Relaxed structures from a DFT study of F2 adsorbed on bare Ni(111)

They can include metastable forms and reference structures, such as a clean host or a free molecule. Learned potentials proposed many of the starting structures, and made any amorphous part.

A slab (F2Ni64, net moment 50.5 μB), relaxed in r2SCAN+rVV10 with the first 32 atoms held:
66
Lattice="9.8011 0 0 -4.9006 8.488 0 0 0 23" pbc="T T F"
Ni 0 1.415 5
Ni 2.45 1.415 5
Ni 4.901 1.415 5
Ni 7.351 1.415 5
Ni -1.225 3.537 5
Ni 1.225 3.537 5
Ni 3.675 3.537 5
Ni 6.126 3.537 5
Ni -2.45 5.659 5
Ni 0 5.659 5
Ni 2.45 5.659 5
Ni 4.901 5.659 5
Ni -3.675 7.781 5
Ni -1.225 7.781 5
Ni 1.225 7.781 5
Ni 3.675 7.781 5
Ni 1.225 0.707 7.001
Ni 3.675 0.707 7.001
Ni 6.126 0.707 7.001
Ni 8.576 0.707 7.001
Ni 0 2.829 7.001
Ni 2.45 2.829 7.001
Ni 4.901 2.829 7.001
Ni 7.351 2.829 7.001
Ni -1.225 4.951 7.001
Ni 1.225 4.951 7.001
Ni 3.675 4.951 7.001
Ni 6.126 4.951 7.001
Ni -2.45 7.073 7.001
Ni 0 7.073 7.001
Ni 2.45 7.073 7.001
Ni 4.901 7.073 7.001
Ni -1.211 2.135 9.013
Ni 1.236 2.122 8.976
Ni 3.688 2.115 8.986
Ni 6.14 2.116 8.985
Ni -2.435 4.239 8.991
Ni 4.913 4.237 8.985
Ni 0.004 4.252 9.014
Ni 2.464 4.252 9.002
Ni -3.646 6.349 9.015
Ni -1.207 6.345 9.013
Ni 1.217 6.347 9.014
Ni 3.683 6.352 8.989
Ni -4.892 8.478 8.975
Ni -2.433 8.478 8.978
Ni 0.025 8.475 9.001
Ni 2.456 8.479 8.989
Ni 1.276 3.479 10.948
Ni -1.232 7.823 10.948
Ni 3.725 7.789 10.942
Ni 0.029 1.392 10.967
Ni 2.466 1.402 10.971
Ni 4.909 1.414 10.978
Ni 7.367 1.404 10.97
Ni -1.217 3.467 11.01
Ni 3.698 3.513 10.978
Ni 6.1 3.502 10.959
Ni 2.502 5.635 11.013
Ni 4.918 5.647 10.972
Ni -2.488 5.669 11.013
Ni -3.662 7.785 10.969
Ni 1.248 7.809 11.008
Ni 0.05 5.668 11.12
F -1.287 4.894 12.421
F 1.339 6.416 12.486

A slab (F2Ni64, net moment 40.6 μB), relaxed in rev-vdW-DF2 with the first 32 atoms held:
66
Lattice="9.8913 0 0 -4.9457 8.5661 0 0 0 23.2116" pbc="T T F"
Ni 0 1.428 5.046
Ni 2.472 1.428 5.046
Ni 4.946 1.428 5.046
Ni 7.419 1.428 5.046
Ni -1.236 3.57 5.046
Ni 1.236 3.57 5.046
Ni 3.709 3.57 5.046
Ni 6.182 3.57 5.046
Ni -2.473 5.711 5.046
Ni 0 5.711 5.046
Ni 2.473 5.711 5.046
Ni 4.946 5.711 5.046
Ni -3.709 7.853 5.046
Ni -1.236 7.853 5.046
Ni 1.236 7.853 5.046
Ni 3.709 7.853 5.046
Ni 1.236 0.714 7.065
Ni 3.709 0.714 7.065
Ni 6.182 0.714 7.065
Ni 8.655 0.714 7.065
Ni 0 2.855 7.065
Ni 2.472 2.855 7.065
Ni 4.946 2.855 7.065
Ni 7.419 2.855 7.065
Ni -1.236 4.997 7.065
Ni 1.236 4.997 7.065
Ni 3.709 4.997 7.065
Ni 6.182 4.997 7.065
Ni -2.473 7.138 7.065
Ni 0 7.138 7.065
Ni 2.473 7.138 7.065
Ni 4.946 7.138 7.065
Ni -1.232 2.137 9.063
Ni 3.708 2.137 9.064
Ni 6.187 2.138 9.069
Ni 1.237 2.155 9.092
Ni -2.468 4.282 9.066
Ni 0.007 4.298 9.105
Ni 2.472 4.282 9.078
Ni 4.95 4.282 9.07
Ni -3.707 6.425 9.063
Ni -1.216 6.415 9.105
Ni 1.238 6.421 9.095
Ni 3.696 6.412 9.099
Ni -4.944 8.563 9.063
Ni -2.457 8.551 9.092
Ni 0.002 8.559 9.077
Ni 2.46 8.552 9.099
Ni 4.952 1.466 11.047
Ni 3.751 3.549 11.048
Ni -0.007 1.411 11.064
Ni 2.47 1.421 11.059
Ni 7.431 1.438 11.068
Ni -1.27 3.54 11.052
Ni 1.249 3.496 11.111
Ni 6.188 3.567 11.074
Ni -2.512 5.693 11.053
Ni -0.052 5.676 11.149
Ni 2.545 5.713 11.112
Ni 4.966 5.708 11.068
Ni -3.724 7.849 11.064
Ni -1.29 7.891 11.111
Ni 1.28 7.904 11.112
Ni 3.731 7.859 11.068
F 1.37 4.897 12.523
F -0.015 7.319 12.526

A slab (F2Ni64, net moment 40.8 μB), relaxed in vdW-DF2 with the first 32 atoms held:
66
Lattice="10.2343 0 0 -5.1172 8.8632 0 0 0 24.0166" pbc="T T F"
Ni 0 1.478 5.221
Ni 2.558 1.478 5.221
Ni 5.118 1.478 5.221
Ni 7.676 1.478 5.221
Ni -1.279 3.693 5.221
Ni 1.279 3.693 5.221
Ni 3.837 3.693 5.221
Ni 6.397 3.693 5.221
Ni -2.558 5.909 5.221
Ni 0 5.909 5.221
Ni 2.558 5.909 5.221
Ni 5.118 5.909 5.221
Ni -3.837 8.125 5.221
Ni -1.279 8.125 5.221
Ni 1.279 8.125 5.221
Ni 3.837 8.125 5.221
Ni 1.279 0.738 7.31
Ni 3.837 0.738 7.31
Ni 6.397 0.738 7.31
Ni 8.955 0.738 7.31
Ni 0 2.954 7.31
Ni 2.558 2.954 7.31
Ni 5.118 2.954 7.31
Ni 7.676 2.954 7.31
Ni -1.279 5.17 7.31
Ni 1.279 5.17 7.31
Ni 3.837 5.17 7.31
Ni 6.397 5.17 7.31
Ni -2.558 7.386 7.31
Ni 0 7.386 7.31
Ni 2.558 7.386 7.31
Ni 5.118 7.386 7.31
Ni -1.278 2.214 9.373
Ni 1.275 2.237 9.406
Ni 3.832 2.212 9.374
Ni 6.398 2.213 9.381
Ni -2.554 4.434 9.377
Ni 2.55 4.435 9.395
Ni 5.117 4.433 9.381
Ni 0.005 4.458 9.434
Ni -3.838 6.649 9.373
Ni -1.255 6.638 9.433
Ni 1.275 6.644 9.421
Ni 3.816 6.634 9.418
Ni -2.543 8.847 9.405
Ni 2.538 8.848 9.417
Ni -0.001 8.853 9.395
Ni 5.115 8.862 9.369
Ni -0.016 1.457 11.444
Ni 2.549 1.472 11.439
Ni 5.119 1.53 11.425
Ni -1.331 3.656 11.434
Ni 3.884 3.672 11.427
Ni -2.619 5.888 11.433
Ni -3.866 8.124 11.443
Ni 7.685 1.494 11.451
Ni 1.288 3.581 11.501
Ni 6.396 3.693 11.458
Ni 2.659 5.928 11.507
Ni 5.137 5.909 11.45
Ni 3.863 8.139 11.451
Ni -1.375 8.189 11.502
Ni 1.347 8.201 11.506
Ni -0.096 5.856 11.578
F 1.4 5.071 12.897
F -0.025 7.553 12.896

A slab (F2Ni64, net moment 42.9 μB), relaxed in RPBE with the first 32 atoms held:
66
Lattice="10.0491 0 0 -5.0245 8.7028 0 0 0 23.5819" pbc="T T F"
Ni 0 1.451 5.126
Ni 2.512 1.451 5.126
Ni 5.025 1.451 5.126
Ni 7.537 1.451 5.126
Ni -1.256 3.627 5.126
Ni 1.256 3.627 5.126
Ni 3.768 3.627 5.126
Ni 6.281 3.627 5.126
Ni -2.512 5.802 5.126
Ni 0 5.802 5.126
Ni 2.512 5.802 5.126
Ni 5.025 5.802 5.126
Ni -3.768 7.978 5.126
Ni -1.256 7.978 5.126
Ni 1.256 7.978 5.126
Ni 3.768 7.978 5.126
Ni 1.256 0.725 7.178
Ni 3.768 0.725 7.178
Ni 6.281 0.725 7.178
Ni 8.793 0.725 7.178
Ni 0 2.901 7.178
Ni 2.512 2.901 7.178
Ni 5.025 2.901 7.178
Ni 7.537 2.901 7.178
Ni -1.256 5.076 7.178
Ni 1.256 5.076 7.178
Ni 3.768 5.076 7.178
Ni 6.281 5.076 7.178
Ni -2.512 7.252 7.178
Ni 0 7.252 7.178
Ni 2.512 7.252 7.178
Ni 5.025 7.252 7.178
Ni -1.25 2.17 9.204
Ni 1.258 2.19 9.235
Ni 3.769 2.171 9.205
Ni 6.287 2.172 9.21
Ni 5.029 4.35 9.211
Ni -2.506 4.35 9.207
Ni 2.511 4.35 9.219
Ni -3.765 6.526 9.205
Ni 1.259 6.523 9.24
Ni 3.754 6.512 9.243
Ni -5.022 8.698 9.205
Ni -2.493 8.686 9.236
Ni 0.003 8.695 9.219
Ni 2.498 8.687 9.243
Ni 0.008 4.369 9.251
Ni -1.231 6.516 9.253
Ni -0.004 1.431 11.232
Ni 2.512 1.443 11.227
Ni 5.034 1.493 11.215
Ni 7.552 1.46 11.236
Ni -1.29 3.594 11.221
Ni 3.816 3.604 11.217
Ni 6.289 3.623 11.243
Ni -2.551 5.78 11.223
Ni 5.047 5.798 11.236
Ni -3.781 7.972 11.232
Ni 3.792 7.983 11.237
Ni 1.272 3.55 11.283
Ni -0.05 5.764 11.331
Ni 2.586 5.801 11.286
Ni -1.308 8.017 11.286
Ni 1.299 8.03 11.286
F 1.393 4.964 12.735
F -0.022 7.474 12.743
